{"compound": "AlMe adsorbed on hydroxylated α-Al2O3(0001), with 15.3 bridging OH per nm²", "system": "non-dissociative adsorption, θ = 0.73 nm⁻²", "method": "r2SCAN+rVV10", "remark": "at best metastable, as a reacted form is lower in r2SCAN+rVV10; a bond of the surface opens", "total Bader charge summed over the adsorbate atoms, net of nuclear charge [e]": 0.32, "vacuum level shift ΔE_vac due to adsorption [eV]": 1.38}
{"compound": "ZrF₄ adsorbate on the clean (111) surface of copper", "system": "non-dissociative adsorption, θ = 1.14 nm⁻²", "method": "r2SCAN+rVV10", "total Bader charge summed over the adsorbate atoms, net of nuclear charge [e]": -0.15, "change in work function on adsorption (ΔΦ) [eV]": 0.41}
{"compound": "AlMe2Cl adsorbed on bare C54-TiSi2(001)", "system": "coverage 0.64 per nm², intact", "method": "r2SCAN+rVV10", "remark": "the thin slab distorts; the surface is metastable, as it has a lower form; at best metastable, as a reacted form is lower in r2SCAN+rVV10", "total Bader charge summed over the adsorbate atoms, net of nuclear charge [e]": -0.05, "change in work function on adsorption (ΔΦ) [eV]": 0.08}
{"compound": "CHF₃ adsorbate on the clean (0001) surface of ruthenium", "system": "non-dissociative adsorption, θ = 0.99 nm⁻²", "method": "r2SCAN+rVV10", "total Bader charge summed over the adsorbate atoms, net of nuclear charge [e]": -0.06, "change in work function on adsorption (ΔΦ) [eV]": -0.05}
{"compound": "CCHCHCHCCH₂CH₂CO adsorbate on Rh(211)", "method": "rev-vdW-DF2", "q_Bader(ads) [e]": -0.83, "ΔΦ_ads at an area of 1.07 nm² per adsorbate [eV]": -0.76, "highest harmonic vibrational frequency of the adsorbate [cm-1]": 3003}
{"compound": "GaCl₃ on clean Si(100)-p(2×2) with buckled dimers", "system": "non-dissociative adsorption, θ = 0.85 nm⁻²", "method": "r2SCAN+rVV10", "remark": "partly dissociated, with a bond stretched by over 18%; at best metastable, as a reacted form is lower in r2SCAN+rVV10; some Bader basins are ill defined", "total Bader charge summed over the adsorbate atoms, net of nuclear charge [e]": -0.95}
{"compound": "SiH₂I₂ on Mo(110) bearing a (2×1) half layer of O at threefold sites", "system": "non-dissociative adsorption, θ = 0.89 nm⁻²", "method": "r2SCAN+rVV10", "remark": "at best metastable, as a reacted form is lower in r2SCAN+rVV10", "total Bader charge summed over the adsorbate atoms, net of nuclear charge [e]": 0.15, "change in work function on adsorption (ΔΦ) [eV]": -0.94}
{"compound": "SiClCH3 adsorbed on Ni/Si-terminated NiSi(111)", "method": "rev-vdW-DF2", "q_Bader(ads) [e]": 0.00, "ΔΦ_ads at an area of 1.16 nm² per adsorbate [eV]": -0.17, "highest harmonic vibrational frequency of the adsorbate [cm-1]": 3033}
{"compound": "CCCC/γ-TiAl(110) (Al-terminated)", "method": "rev-vdW-DF2", "q_Bader(ads) [e]": -4.06, "ΔΦ_ads at an area of 1.37 nm² per adsorbate [eV]": 0.01, "highest harmonic vibrational frequency of the adsorbate [cm-1]": 1347}
{"compound": "CH3O adsorbed on Ir(111) precovered with 13.6 F per nm²", "system": "1.03 nm² cell", "method": "rev-vdW-DF2", "q_Bader(ads) [e]": -0.05, "ΔΦ_ads [eV]": -0.76, "highest harmonic vibrational frequency of the adsorbate [cm-1]": 3009}
{"compound": "EtOH adsorbed on 4H-SiC(0001), with one H on each top Si atom", "system": "non-dissociative adsorption, θ = 1.02 nm⁻²", "method": "r2SCAN+rVV10", "total Bader charge summed over the adsorbate atoms, net of nuclear charge [e]": -0.02, "vacuum level shift ΔE_vac due to adsorption [eV]": 0.25}
{"compound": "GeH4 adsorbed on hydroxylated anatase TiO2(001), with 4.7 terminal OH per nm²", "system": "coverage 0.78 per nm², intact", "method": "r2SCAN+rVV10", "remark": "the real surface's reconstruction is left out", "total Bader charge summed over the adsorbate atoms, net of nuclear charge [e]": 0.02, "vacuum level shift ΔE_vac due to adsorption [eV]": -0.05}
{"compound": "SiF₂I adsorbed on Si-terminated t-MoSi₂(112)", "method": "rev-vdW-DF2", "remark": "some starts fell apart, so it may be short-lived", "q_Bader(ads) [e]": -0.28, "ΔΦ_ads at an area of 1.24 nm² per adsorbate [eV]": 0.46, "highest harmonic vibrational frequency of the adsorbate [cm-1]": 874}
{"compound": "HNMe2 adsorbed on bare AlN(10-10)", "system": "non-dissociative adsorption, θ = 1.08 nm⁻²", "method": "r2SCAN+rVV10", "total Bader charge summed over the adsorbate atoms, net of nuclear charge [e]": -0.06, "vacuum level shift ΔE_vac due to adsorption [eV]": -0.98}
{"compound": "Co(CO)₃(NO)/cubic TaN(100) adsorption system (bare surface, distorted)", "system": "non-dissociative adsorption, θ = 0.65 nm⁻²", "method": "r2SCAN+rVV10", "remark": "a lower magnetic state wasn't used; distant slab atoms move, so it may depend on the cell's size; the thin slab distorts; the surface is metastable, as it has a lower form", "total Bader charge summed over the adsorbate atoms, net of nuclear charge [e]": -2.70, "change in work function on adsorption (ΔΦ) [eV]": 1.12}
{"compound": "Ga(acac)3 adsorbed on α-cristobalite SiO2(101) with 4.9 single silanols per nm²", "system": "coverage 0.61 per nm², intact", "method": "r2SCAN+rVV10", "total Bader charge summed over the adsorbate atoms, net of nuclear charge [e]": 0.07, "vacuum level shift ΔE_vac due to adsorption [eV]": -0.76}
{"compound": "atomic H adsorbed on bare bixbyite Y2O3(111)", "system": "adsorbate surface density 0.52 × 10¹⁸ m⁻²", "method": "r2SCAN+rVV10", "total Bader charge summed over the adsorbate atoms, net of nuclear charge [e]": 0.57, "vacuum level shift ΔE_vac due to adsorption [eV]": 0.14, "adsorbate spin magnetic moment from Hirshfeld partitioning (absolute value) [μB]": 0.01}
{"compound": "O-precovered (13.7 nm⁻²), Al-terminated θ-CuAl₂(001) with adsorbed CHC", "system": "slab area 1.46 × 10⁻¹⁴ cm² per cell", "method": "rev-vdW-DF2", "remark": "the surface itself rearranges; the layer rearranges into a lower form than its reference; the layer has a lower arrangement that the search missed; may include a further rebuilding of the surface", "q_Bader(ads) [e]": -0.81, "ΔΦ_ads [eV]": -0.25, "highest harmonic vibrational frequency of the adsorbate [cm-1]": 3306}
{"compound": "SiH₃(NiPr₂) on clean monoclinic HfO₂(1̄11)", "system": "non-dissociative adsorption, θ = 0.76 nm⁻²", "method": "r2SCAN+rVV10", "remark": "at best metastable, as a reacted form is lower in r2SCAN+rVV10", "total Bader charge summed over the adsorbate atoms, net of nuclear charge [e]": 0.15, "vacuum level shift ΔE_vac due to adsorption [eV]": -0.31}
{"compound": "SiMe3F adsorbed on bare TiN(100)", "system": "coverage 0.86 per nm², intact", "method": "r2SCAN+rVV10", "total Bader charge summed over the adsorbate atoms, net of nuclear charge [e]": -0.06, "change in work function on adsorption (ΔΦ) [eV]": -0.66}
{"compound": "trimethyl(pyrrolidino)silane adsorbed on bare α-MoO3(010)", "system": "non-dissociative adsorption, θ = 0.77 nm⁻²", "method": "r2SCAN+rVV10", "remark": "the gap nearly closes, so it's sensitive to the cell and method; at best metastable, as a reacted form is lower in r2SCAN+rVV10", "total Bader charge summed over the adsorbate atoms, net of nuclear charge [e]": 0.58, "vacuum level shift ΔE_vac due to adsorption [eV]": -1.71, "adsorbate spin magnetic moment from Hirshfeld partitioning (absolute value) [μB]": 0.56}
{"compound": "surface-bound Ni(CH₃N(CH₂)CH₂CH(CH₃)O) on nickel (111)", "method": "rev-vdW-DF2", "q_Bader(ads) [e]": -0.23, "ΔΦ_ads at an area of 0.85 nm² per adsorbate [eV]": -2.02, "highest harmonic vibrational frequency of the adsorbate [cm-1]": 3095}
{"compound": "SiH₃SiH₂ adsorbed on silicon-terminated CoSi₂(111) after deposition of 16.1 at./nm² of silicon", "system": "slab area 1.12 × 10⁻¹⁴ cm² per cell", "method": "rev-vdW-DF2", "q_Bader(ads) [e]": 0.14, "ΔΦ_ads [eV]": -0.27, "highest harmonic vibrational frequency of the adsorbate [cm-1]": 2163}
{"compound": "Sc(CH3NC(CH3)NCH2)(Me-amd) adsorbed on Al/Sc-terminated Al3Sc(111)", "system": "Me-amd: N,N'-dimethylacetamidinate", "method": "rev-vdW-DF2", "q_Bader(ads) [e]": -0.22, "ΔΦ_ads at an area of 2.03 nm² per adsorbate [eV]": -0.85, "highest harmonic vibrational frequency of the adsorbate [cm-1]": 3064}
{"compound": "2,2,6,6-tetramethyl-3,5-heptanedione (enol) adsorbed on bare Cu2O(111)", "system": "non-dissociative adsorption, θ = 0.81 nm⁻²", "method": "r2SCAN+rVV10", "remark": "at best metastable, as a reacted form is lower in r2SCAN+rVV10", "total Bader charge summed over the adsorbate atoms, net of nuclear charge [e]": -0.02, "vacuum level shift ΔE_vac due to adsorption [eV]": -1.28}
{"compound": "Cp adsorbed on Al/Ni-terminated NiAl(110) precovered with 12.2 Al per nm²", "system": "1.64 nm² cell", "method": "rev-vdW-DF2", "q_Bader(ads) [e]": -1.95, "ΔΦ_ads [eV]": -0.33, "highest harmonic vibrational frequency of the adsorbate [cm-1]": 3081}
{"compound": "H₂O on hydroxylated monoclinic ZrO₂(001) with 7.5 bridging OH per nm²", "system": "non-dissociative adsorption, θ = 0.93 nm⁻²", "method": "r2SCAN+rVV10", "total Bader charge summed over the adsorbate atoms, net of nuclear charge [e]": 0.02, "vacuum level shift ΔE_vac due to adsorption [eV]": -0.19}
{"compound": "SiCl₄ on an initially clean (100) surface of MgO", "system": "non-dissociative adsorption, θ = 0.71 nm⁻²", "method": "r2SCAN+rVV10", "remark": "a bond of the surface opens", "total Bader charge summed over the adsorbate atoms, net of nuclear charge [e]": -0.14, "vacuum level shift ΔE_vac due to adsorption [eV]": 0.94}
{"compound": "HNEt2 adsorbed on bare W(110)", "system": "non-dissociative adsorption, θ = 0.88 nm⁻²", "method": "r2SCAN+rVV10", "total Bader charge summed over the adsorbate atoms, net of nuclear charge [e]": 0.01, "change in work function on adsorption (ΔΦ) [eV]": -1.19}
{"compound": "NH₃ + bare rutile SnO₂(110) system", "system": "non-dissociative adsorption, θ = 0.78 nm⁻²", "method": "r2SCAN+rVV10", "total Bader charge summed over the adsorbate atoms, net of nuclear charge [e]": 0.17, "vacuum level shift ΔE_vac due to adsorption [eV]": -0.73}
{"compound": "CH₃NHCHCH adsorbed on the Co/Si termination of CoSi(100)", "method": "rev-vdW-DF2", "q_Bader(ads) [e]": -0.65, "ΔΦ_ads at an area of 1.17 nm² per adsorbate [eV]": -0.63, "highest harmonic vibrational frequency of the adsorbate [cm-1]": 3447}
{"compound": "CH₄ adsorbed on the amorphous InGaZnO₄ surface carrying 6.9 OH per square nanometre", "system": "non-dissociative adsorption, θ = 0.86 nm⁻²", "method": "r2SCAN+rVV10", "remark": "one small patch, and a learned potential made the glass; the surface is metastable, as it has a lower form", "total Bader charge summed over the adsorbate atoms, net of nuclear charge [e]": 0.00, "vacuum level shift ΔE_vac due to adsorption [eV]": 0.09}